harmonic transition-state theory on r²SCAN+rVV10//rev-vdW-DF2 gives the decomposition of surface-bound CH3OH to surface-bound CH2OH and H on Mo(110) with 8.0 coadsorbed O atoms per nm² (simulation cell of 1.12 nm² in the surface plane) (remark: the same calculation in rev-vdW-DF2 missed its lab check on clean surfaces' barriers; any barrier to entering the layer is left out) a log₁₀ of the reaction probability per gas-surface collision at 300 °C, without blocking by the layer of -4.3.